At the r2SCAN, for the best-conducting or the mean polarisation level, Sr₃CrSe₅ (P6₃/mcm) shows an interband onset energy (interband ε₂ = 1, best-conducting or average polarisation) of 0.71 eV and an energy ħω_pl of the lowest plasma resonance (highest-conductivity or mean polarisation) of 1.57 eV.

At the r2SCAN meta-GGA level, Ba3Te2O9 (P63/mmc) shows an elastic shear modulus of 36 GPa and an E-modulus of 93 GPa.

According to AMSET without the carriers' screening of phonons (r2SCAN's bands fitted to HSE06's, with spin-orbit coupling), beryllium diphosphide (BeP₂) (C2/c) has a p-type carrier mobility at 600 K computed with AMSET of 388 cm² V⁻¹ s⁻¹, an AMSET-calculated p-type power factor maximized over carrier concentration at 600 K of 54.0 μW/(cm K²), an AMSET-predicted Seebeck coefficient α at n_h = 10¹⁹ cm⁻³ and T = 600 K of 417 μV K⁻¹, a peak p-type ZT at 600 K with an assumed lattice thermal conductivity of 1.52, a hole mobility μ_h at 600 K along the second-highest-mobility axis (AMSET) of 400 cm² V⁻¹ s⁻¹ and a polar optical phonon scattering rate of holes in the pure crystal at 600 K of 4.1 per ps.

At the HSE06 hybrid DFT level, Ga₈O₅(BO₄)(BO₃)₃ (Cm) (remark: or more) shows a HSE06 hole effective mass along the heaviest direction of 50 m_0.

According to r2SCAN meta-GGA, Y3Rh (Pnma) (no spin) has a cell volume per atom of 27.2 Å³ per atom.

According to r2SCANh, Cu₂InAlS₄ (I-4) has a formation energy per atom of -0.85 eV/atom.

According to r2SCAN meta-GGA, LiLa₂NbO₆ (P2₁/c) has a largest principal value of the r2SCAN BTE lattice thermal conductivity tensor at room temperature of 2.27 W/(m·K).

According to OFR2, SrAg2 (Imma) has a formation energy per atom of -0.27 eV/atom.